DFT results

We ran HSE06 on Sr2SnSiO6 in Fm-3m and found that its theoretical least direct gap is 3.77 eV, its density is 6.12 g/cm³ and its energy above competing phases is 152 meV/atom.
We ran HSE06 on CsCoTi2O6 in C2/m and found that its theoretical least direct gap is 4.18 eV.
When RaHI in P4/nmm, tetragonal is calculated with HSE06, the theoretical least direct gap is 3.83 eV.
We ran r2SCAN on VReO6 in P1 and found that its theoretical least direct gap is 2.19 eV.
We ran HSE06 on Li3TlHgTe3 in Pmm2, orthorhombic and found that its theoretical least direct gap is 1.78 eV.
We ran HSE06 on villiaumite (NaF) and found that its theoretical least direct gap is 8.73 eV. Experiment gives NaF (Fm-3m) a band gap of 11.6 eV (NaCl structure).
We ran HSE06 on Pb2(BO3)F in P63/m and found that its theoretical least direct gap is 4.44 eV and its theoretical band gap with spin-orbit coupling is 4.22 eV.
We ran r2SCAN on PrAcO2Te in Pmmn, orthorhombic (remark: 4f levels left out) and found that its theoretical least direct gap is 2.53 eV.
When Li4CuCl5 in C2/c is calculated with HSE06, the theoretical least direct gap is 3.53 eV.
We ran HSE06 on CsHIF7 in P-1, triclinic and found that its theoretical least direct gap is 6.44 eV.
We ran HSE06 on SrCa(O2)2 in P2/c and found that its theoretical least direct gap is 5.24 eV, its density is 3.81 g/cm³ and its energy above competing phases is 20 meV/atom.
We ran HSE06 on LiAlS2 in I-42d, tetragonal and found that its theoretical least direct gap is 4.55 eV.
When Ba2NiPtO6 in P-3m1, trigonal is calculated with HSE06, the theoretical least direct gap is 2.52 eV.
When RaTiO3 in P63/mmc, hexagonal is calculated with HSE06, the theoretical least direct gap is 3.33 eV, the density is 6.92 g/cm³ and the energy above competing phases is 90 meV/atom.
When LiInSiO4 in Pnma is calculated with HSE06, the theoretical least direct gap is 5.17 eV.
When Ba5Zr5Ge2S19 in P21/m, monoclinic is calculated with HSE06, the theoretical least direct gap is 1.86 eV.